DFT results

Within HSE06, Sr₂Ag₂CoO₂Se₂ (space group I4/mmm) (remark: doubtful) is found to have a calculated E_gap of 0.76 eV. Within PBEsol+SOC, Nb₂Co₃NiSi₄ (space group P4̄m2) is found to have an electronic density of states near the Fermi level (within about 0.2 eV) of 0.571 states/eV per atom, a largest local spin magnetic moment μ_spin of 0.294 Bohr magnetons and a largest absolute orbital contribution to an atom's magnetic moment of 0.018 Bohr magnetons. Within PBEsol, BiO2 (space group C2/c) (remark: without LO-TO splitting) is found to have a maximum zone-center phonon frequency (no LO-TO splitting) of 631 cm⁻¹. Within HSE06, BaRuF₆ (space group R3̄m) is found to have a largest local spin magnetic moment μ_spin of 1.678 Bohr magnetons.